Task: estimate the rev-vdW-DF2 result for the band of the O-H stretch of hydrogen-bonded OH bonded to Si (one mode per cell) at the reacting site after the step O-H* + MoCl5 → O-MoCl4* + HCl on α-cristobalite SiO2(101) surface with 4.9 single silanol groups per nm² (computational cell 1.6 nm² in area) (remark: such values missed their lab check in r2SCAN+rVV10; the product may have lower forms).
Answer: ν̃_harm 3485 cm⁻¹

Task: estimate the rev-vdW-DF2 result for the band of the umbrella of SiH3 bonded to Si (one mode per cell) at the reacting site after the step Si2H6(g) → Si2H5* + H* (at two neighbouring top atoms (bare Si and bare Si)) on otherwise H-covered Si(111) (1.2 nm² cell) (remark: the product may have lower forms).
Answer: ν̃_harm 839 cm⁻¹

Task: estimate the PBEsol at r²SCAN's lattice result for Si on Ga's site next to a vacancy of Ga in wurtzite GaN in P63mc (charge -2, C1 symmetry, local vibrational mode: the 3rd highest of 6 found about its light atoms, mainly a stretch of N-Si) (remark: the defect has a further local mode, which wasn't calculated; may lie within the host's longitudinal optical band).
Answer: ν_harm 736 cm⁻¹

Task: estimate the r²SCAN+rVV10 result for the band of the C-H stretch of CH3 bonded to Al and Mo (the higher in wavenumber of 2 such; one mode per cell) at the reacting site after the step AlMe3 → AlMe2* + Me* on uncovered (110) face of molybdenum (computational cell 1.1 nm² in area) (remark: such values missed their lab check in r2SCAN+rVV10; the product may have lower forms).
Answer: ν̃_harm 3014 cm⁻¹, 0→1 transition wavenumber (Morse oscillator estimate) 2883 cm⁻¹ and harmonic frequency with H replaced by D 2192 cm⁻¹

Task: estimate the PBEsol result for the band of the antisymmetric C-H stretch of CH3 bonded to Ga (2 modes per cell) at the reacting site before the step AlMe2* → AlMe* + Me* (earlier: AlMe3 monomer dissociates at its bond to Me) on clean amorphous InGaZnO4 surface (computational cell 1.2 nm² in area) (remark: such values missed their lab check in r2SCAN+rVV10; one small patch, and a learned potential made the glass).
Answer: harmonic freq. (intensity-weighted avg.) 3064 cm⁻¹

Task: estimate the r²SCAN+rVV10 result for the band of the umbrella of CH3 bonded to Si (3 modes per cell) at the reacting site after the step SiHMe3 → SiMe3* + H* on uncovered (111) face of iridium (computational cell 1.0 nm² in area) (remark: such values missed their lab check in r2SCAN+rVV10; the product may have lower forms).
Answer: harmonic freq. (intensity-weighted avg.) 1256 cm⁻¹ and harmonic frequency with H replaced by D 982 cm⁻¹

Q: What does PBEsol give for the band of the skeletal bend at C bonded to three C and Hf (mixed with the skeletal bend at CH bonded to two C and Hf; the higher in wavenumber of 2 such; 3 modes per cell) at the reacting site after the step N-H* + Hf(MeCp)2Me(OMe) → N-Hf(MeCp)2(OMe)* + CH4 on β-Si3N4(0001) (NH2: 6.0 nm⁻², NH: 6.0 nm⁻²) (computational cell 1.5 nm² in area) (remark: such values missed their lab check in r2SCAN+rVV10; the product may have lower forms)?
A: The harmonic freq. (intensity-weighted avg.) is 620 cm⁻¹.

Task: estimate the RPBE at r²SCAN's lattice result for a pair made of a Zn vacancy and a H interstitial in zinc blende ZnS (charge -1, C3v symmetry, local vibrational mode: the highest of 3, mainly a stretch of S-H).
Answer: harmonic vibrational frequency (64-site supercell, single k-point) 2441 cm⁻¹